First-principles data

cobalt nickel silicide (CoNiSi₄) (space group R-3m, No. 166)
functional: r²SCAN
mean interband ε2 from 800 to 2500 nm: 12